Computed values

- AgBO2 [Cc], interstitial O: hybrid DFT (HSE06) (remark: further charges may be stable) transition level above valence band (-1/-2) 1.15 eV, transition level below conduction band (-1/-2) 1.63 eV
- tetragonal SnO, Ru_i diffusion, 1+ charge state, unpaired electrons: 1: DFT (r2SCAN) (remark: The search reached its limit of time before it had tried every likely hop, so a lower path is likelier than usual) migration barrier (within the (0 0 1) plane) 0.92 eV
- InAl4Sb5 [Imm2], Sb on In's site: r2SCAN+rVV10 with HSE06 band edges emission width at 300 K (electron capture at charge +1) 0.19 eV
- 1T-TiS2, fluorine substituting for sulfur, growth conditions giving the lowest defect formation energy: r2SCAN+rVV10 with HSE06 band edges formation energy with Fermi level at valence band top (charge +1) 0.06 eV, formation energy with Fermi level at valence band top (charge 0) 0.68 eV
- Ga8As7P [F-43m], (100) surface, ending in half a plane of Ga over 4 As, from the bulk band edges: hybrid DFT (HSE06) ionization energy 4.95 eV
- V2ZrO6 [Cm]: r2SCAN+U energy above hull 63 meV/atom, density 4.72 g/cm³
- NbLi4KO5 [P-1], nitrogen substituting for oxygen, Wyckoff position 2i (0.42, 0.71, 0.87): DD-RSH-CAM (remark: further charges may be stable) transition level above valence band (+3/+2) 2.11 eV, transition level below conduction band (+3/+2) 5.49 eV, transition level above valence band (+2/+1) 2.67 eV, transition level below conduction band (+2/+1) 4.93 eV, transition level above valence band (+1/0) 2.93 eV, transition level below conduction band (+1/0) 4.67 eV
- InAl3Sb4 [P-43m], (210) surface, ending in Sb over InAl, from the bulk band edges: r2SCAN+rVV10 ionization energy 4.61 eV
- CsAs2Se3 [Pnma], P on Se's site, site 8d at 0.14 0.01 0.85: hybrid DFT (HSE06) (remark: further charges may be stable) transition level above valence band (+3/+1) 0.41 eV, transition level below conduction band (+3/+1) 1.67 eV, transition level above valence band (+1/-1) 0.94 eV, transition level below conduction band (+1/-1) 1.14 eV
- (010)-oriented Ta2BaO6 surface [Pbam], outermost layer a half-occupied layer of Ba, subsurface O: DFT (r2SCAN) surface energy 0.91 J/m²
- In4CdAs4S [R3m], fluorine substituting for sulfur: r2SCAN+rVV10 with HSE06 band edges transition level above valence band (+1/0) 0.47 eV, transition level below conduction band (+1/0) 0.00 eV
- Ni5O6 [C2/m]: r2SCAN+U nearest neighbours (Ni–O) 1.88 Å
- (100)-oriented Aurivillius-phase Nb2Bi2SrO9 surface [Cmc2_1], outermost layer a half-occupied layer of O, subsurface Bi, from the bulk band edges: hybrid DFT (HSE06) electron affinity 4.84 eV
- monoclinic Mo3Gd2O12: DFT (r2SCAN) formation energy -2.70 eV per atom
- (11-2)-oriented LaSbO4 surface [P2_1/c], outermost layer a half-occupied layer of O, subsurface O, 2 O, a half-occupied layer of O and Sb2O: DFT (r2SCAN) filled surface states above valence top 0.42 eV, empty surface states below conduction bottom 0.10 eV, tensile surface stress averaged over directions 1.8 N/m
- (10-11)-oriented C14 Fe2Hf surface, outermost layer a half-occupied layer of Fe, subsurface 2 Fe: DFT (r2SCAN) moment within spheres of topmost atoms (Fe) 2.92 μB, moment within spheres of topmost atoms (Hf) 0.54 μB